| Crystal | Space group | System | Functional | Result |
|---|---|---|---|---|
| tetragonal Ni2YB2C | I4/mmm, no. 139 | uniaxial [001] strain of -3%, laterally clamped | GGA-PBE | mean distance to the nearest neighbour 1.844 Å; shortest distance from Y to its first shell of neighbours 2.507 Å; longest distance from Y to its first shell of neighbours 2.507 Å |
| monoclinic Ru3Sb4 | C2/m, no. 12 | uniaxial [010] strain of +2.25%, laterally clamped | GGA-PBEsol | mean distance to the nearest neighbour 2.648 Å; shortest distance from Sb to its first shell of neighbours 2.599 Å; longest distance from Sb to its first shell of neighbours 2.820 Å |
| Ga2Se2Te | - | 2D sheet, keeping the Sb2Se2Te lattice | LDA | mean distance to the nearest neighbour 2.681 Å; height between the outermost atoms 5.769 Å; mean distance from the Ga site to its 6 nearest neighbours 2.754 Å |
| orthorhombic MoZrNb2O8 | Pmm2, no. 25 | uniaxial [010] strain of +3%, laterally clamped | GGA-PBEsol | mean distance to the nearest neighbour 2.067 Å; shortest distance from O to its first shell of neighbours 2.031 Å; longest distance from O to its first shell of neighbours 2.588 Å |
| InBiS3 | - | 2D sheet | LDA | mean distance to the nearest neighbour 2.618 Å; height between the outermost atoms 6.360 Å; lattice constant a 3.857 Å; lattice constant b 6.710 Å; mean distance from the S site to its first shell of neighbours 2.730 Å |
| monoclinic Al6Te7 | P21/m, no. 11 | keeping the Al6Se7 lattice | GGA-PBEsol | mean distance to the nearest neighbour 2.630 Å; mean distance from the Te site to its first shell of neighbours 2.670 Å |
| monoclinic SnCd3Ga2O8 | Cm, no. 8 | keeping the Sc2Cd3SnO8 lattice | r²SCAN | mean distance to the nearest neighbour 2.068 Å; mean distance from the Ga site to its 6 nearest neighbours 2.170 Å |
| trigonal Mo4SeS | P3m1, no. 156 | keeping the Bi4SeS lattice | rev-vdW-DF2 | mean distance to the nearest neighbour 2.527 Å; mean distance from the Mo site to its first shell of neighbours 2.619 Å |